First-principles data

According to rev-vdW-DF2//r2SCAN+rVV10, the reaction Ga* + 3 F* + NMe3(g) → Ga vacancy + GaF3(NMe3)(g) at a top Ga atom (originally bonded to 5 F) on GaF3(01-12) slab at its fivefold-coordinated site (2.01 nm² cell) (remark: not checked against measurements) has an overall reaction energy per atom removed of 1.94 eV.

According to RPBE//r2SCAN+rVV10, the reaction Al* + 3 F* + 3 HBr(g) → Al vacancy + AlBr3(g) + 3 HF(g) at a top Al atom (originally bonded to 6 F) on 6-fold site of α-AlF3(01-12) (1.92 nm² cell) (remark: r2SCAN+rVV10 missed its lab check on which materials etch) has an overall reaction energy per atom removed of 3.91 eV.